DD-PBE0 on HSE06 geometries run on alpha-alumina in R-3c, Zr-Mg pair (Zr(Al)–Mg(Al)), charge +1, spin 1/2, about C1 symmetry, nucleus: O with 3 Al at 1.84 to 2.02 Å and 1 Mg at 2.37 Å, with the most spin finished: isotropic hyperfine parameter a for ¹⁷O = -57.2 MHz, ¹⁷O anisotropic hfi parameter (A∥ − a)/2 = -104 MHz, eQV_zz/h at the ¹⁷O nucleus = -11.3 MHz, local spin population from Voronoi analysis = 0.655 electrons
LAK on r2SCAN geometries run on amorphous In-Ga-Zn-O (In:Ga:Zn = 1:3:6), H atom (neighbours Ga at 1.58 Å (which has 3 O), Ga at 1.96 Å (4 O); nearest O at 2.42 and 2.56 Å) at interstitial H (charge -1; as H on metal; nearest metals Ga at 1.6 Å, Ga at 2.0 Å, Ga at 2.9 Å, In at 3.0 Å and Zn at 3.3 Å) (remark: such values missed their lab check, which had only other elements; a learned potential made the glass; usually not the lowest form at this charge) finished: ²H quadrupolar coupling constant (C_Q) = 0.072 MHz, ηQ = 0.34
r2SCAN molecular dynamics run on monoclinic-phase HfO2 (-111), bare, then loaded with HCl at 3.1 per square nanometre, recoil ejection of HfCl from the surface, kick along the outward normal to the group HfCl as a whole, which has 5 Hf-O bonds to the surface and whose Hf lies 2.47 Å below the highest atom, 1.31 nm² cell at 0 K, one trajectory after a recoil of 25.35 eV finished: potential energy change at 277.3 fs = 17.88 eV, potential energy change at 317.8 fs = 17.41 eV
r2SCAN+rVV10 run on bilayer of α-In2Se3-type Al2Se3 (fourfold side down) in AbBcA BaAcB stacking, sites lettered from the bottom, anions in capitals (remark: not checked against measurements; rough, as the gap is nearly or fully closed) finished: top of the valence band at 0.24 of the distance from Γ to M referred to the vacuum level above = -6.855 eV, layer-resolved VBM weight (layer 1, numbered bottom to top) = 0.00 %, layer-resolved VBM weight (layer 2, numbered bottom to top) = 100 %, E_CBM(M) − E_vac (top side) = -6.714 eV, contribution of layer 1 from the bottom to the conduction band minimum = 99 %, contribution of layer 2 from the bottom to the conduction band minimum = 1 %